Calculated properties

Formula	Space group	System	Theory	Remark	Result
zinc-blende SiGe	F-43m	Nb on Si's site, an ordered alloy, charge 0, spin 1/2, about D2d symmetry, nucleus: Si with 4 Ge at 2.40 Å, 3.95 Å from the atom with the most spin, mean of 4 alike	PBEsol on HSE06 geometries	the isotropic part lacks core polarization	²⁹Si a<sub>iso</sub> -1.53 MHz; axial spin-dipolar term b of the ²⁹Si A-tensor (A∥ = a<sub>iso</sub> + 2b) 0.45 MHz
the fifth intermediate in the aqueous cleavage of the Si-N bond of Si(NH2)2(OH)-NHSiH3 (a cluster model of silicon nitride) by acid hydrolysis with H3O⁺	-	6 further explicit waters, etchant at 1 mol/L, associative path; at this point: adduct	ωB97M-V/SMD//B3LYP-D4	-	Si-N Wiberg bond order (bond to the leaving group) 0.53; partial charge on the central Si from IAO population analysis 1.77 e; IAO-derived partial atomic charge on the N being displaced -0.98 e
rock-salt CaO with 2 Mg for Ca in 16 formula units	-	one quasi-random cell, stress-free, space group Fmmm, pseudocubic axes a ≤ b ≤ c	LDA	the same calculation in r2SCAN+rVV10 missed its lab check	soft phonon frequency for polarization along a 213 cm⁻¹; frequency of the b-polarised soft phonon 200 cm⁻¹; soft-mode frequency along the c axis 200 cm⁻¹; soft-mode fraction of the ionic dielectric constant along a 0.33; fractional soft-mode contribution to ε<sub>ion</sub> along b 0.12; soft-mode dielectric strength normalised to the sum over all polar phonons (E ∥ c) 0.12
the reaction HfF2* + H* → HfF* + HF* on Si-terminated HfSi(210) (axes b < c < a)	-	-	rev-vdW-DF2	this method missed its lab check	activation energy E<sub>a</sub> (reference: reactants adsorbed separately) 2.60 eV